diffusion of the pair of substitutional P and a vacancy on Si sites along the (211) twin boundary in C11b WSi2 | RPBE (remark: not checked against measurements) | migration energy barrier in the [1-20] direction: 1.20 eV | migration energy barrier in the [21-5] direction: 1.33 eV | minimum migration barrier over directions, relative to the bulk value: 0.31 eV
bare m-HfO₂(001) surface, Cl atom (bonded to 2 Hf of the surface; Cl-surface Hf 2.54 to 2.76 Å) of reacted Si2Cl6 (split into Cl4Si2 (on O) and 2 × Cl (on Hf)), coverage = 0.95/nm2 | PBEsol ΔSCF on r2SCAN+rVV10 geometries (remark: its lab check passed, but had no case like this; the surface is metastable, as it has a lower form; other products may be lower) | Cl 2p3/2 binding energy (referenced to the vacuum level of the adsorbate-free surface, calibrated to one measured line): 203.68 eV
Cl on O's site in amorphous InGaZnO4 of low density (4.75 g/cm³), mean over sites | DD-PBE0 (remark: a learned potential made the glass; not checked against measurements; some of its traps are shallow in r2SCAN, and may ionise in a larger cell) | transition level ε(+1/-1) measured down from the CBM: 0.51 eV
alpha-quartz GeO₂, complex formed by a substitutional silicon impurity at the germanium site and a substitutional silicon impurity at the germanium site, charge 0, C1 symmetry, local vibrational mode: the 2nd highest of 16 | DFT (r2SCAN) | fraction of the mode's kinetic energy on one of the two Si atoms of the defect: 0.07 | fractional contribution to the mode's kinetic energy from the defect's other silicon atom: 0.06
amorphous phase of In₂O₃, reaction In-O + NH3 → In-NH2 + H-O of one molecule with one In-O bond, one representative scissile bond (2.24 Å), attacked In centre bound to 6 O, leaving-group O bound to 4 In at 99°, 100° and 103° to the scissile bond | transition-state theory on r2SCAN+rVV10 (remark: not checked against measurements; a learned potential made the glass; other bonds change too; the search is unsure in glasses with a metal; includes the molecule's move from another atom, where it may react more easily; rough, as the saddle's unstable mode wasn't resolved; the attacked bond doesn't fully break; no tunnelling or back reaction) | log10 of the reaction rate constant k in s⁻¹ at 400 °C, starting from the molecular precursor state beside the bond: 6.3 | log10 of the reaction rate constant k in s⁻¹ at 900 °C, starting from the molecular precursor state beside the bond: 9.2
palladium (111) surface, bare before adsorption, with 5.1 × 10¹⁴ Cl atoms/cm² adsorbed, removal of one surface atom as Pd(g), lateral cell area of 0.79 nm² | RPBE//r2SCAN+rVV10 (remark: not checked against measurements; an upper bound; its electronic state is in doubt; r2SCAN+rVV10's magnetism here may be an artefact) | lowest removal energy found among the sites, with any ligands supplied by the surface: 3.38 eV
Cl solute atom at the Σ9 (114) symmetric tilt grain boundary about the [1-10] axis in body-centred cubic W, one impurity atom per 0.85 nm² | DFT-PBEsol (remark: the same calculation in r2SCAN missed its lab check) | segregation energy at the preferred site with respect to the substitutional position in bulk W (negative = exothermic): -2.85 eV
an extra O atom in amorphous Ni60Nb40, in one cell, at the highest saddle of the easiest endless path, with nearby atoms Ni 1.96, Nb 2.00, Nb 2.06, Ni 2.10, Nb 2.43 Å away | DFT (r2SCAN) (remark: a learned potential made the glass) | imaginary vibrational frequency of O in the fixed host, lowest of three modes: 239 1/cm | frequency of the second-lowest of the three oxygen vibrational modes with the host held fixed: 254 1/cm | O vibrational frequency (frozen host, highest of three modes): 609 1/cm